First-principles data

[r2SCAN with HSE06 band edges] calcium selenogallate (Fddd, No. 70), Ga antisite on the Ca site, on the 8a site, fractional coordinates 0.12, 0.12, 0.12: ZPL of the conduction-band-to-defect transition (initial charge state 0) = 2.01 eV, lattice reorganization energy λ (e⁻ capture, initial q = 0) = 0.62 eV, mean phonon energy of the q → q − 1 electron-capture transition with q = 0 = 18 meV, S (Huang–Rhys, lower bound) for e⁻ capture at q = 0 = 34.7, classical NMP barrier (e⁻ capture, initial charge state 0) = 0.78 eV, free-to-bound emission peak (radiative electron capture, initial q = 0) = 1.39 eV